Computed values

According to r2SCAN+rVV10, AlEt3 adsorbed on bare InP(110) (coverage 0.68 per nm², intact) has a d_min(Al_ads-P_surf) of 2.49 Å and a largest change in Al-C bond length on adsorption of 0.070 Å.